Computed values

We ran DFT (r2SCAN) on tetragonal CoBiBa2O6 (space group No. 139) and found that its shear modulus is 75 GPa and its Young's modulus is 186 GPa. When hexagonal AlBe7La8Ge4Si4 (space group No. 186) is calculated with DFT (r2SCAN), the bulk modulus is 81 GPa. When cubic Berthollet's salt (space group No. 215) is calculated with DFT (r2SCAN), the formation energy is -0.77 eV/atom. Experimentally, KClO3 (P21/m) has a formation enthalpy of -91.33 kcal/mol (291 K). When tetragonal PbTlOF (space group No. 129) is calculated with r2SCAN+rVV10, the formation energy is -1.57 eV/atom.